At the r2SCAN+rVV10 level, the band of the Si-O stretch of OH bonded to Si (mixed with the bend of OH bonded to Si; motion of the slab's own bonds; 5 modes per cell) at the reacting site before the step O-H* + Ir(EtCp)(cod) → O-Ir(cod)* + EtCpH (cod = 1,5-cyclooctadiene) on low-cristobalite SiO2(101) (single-silanol coverage: 4.9 nm⁻²) (cell area 1.6 nm²) (remark: such values missed their lab check in r2SCAN+rVV10) shows a harmonic band position averaged over modes with intensities as weights of 915 cm-1 and a ν̃_harm with H replaced by ²H of 873 cm-1.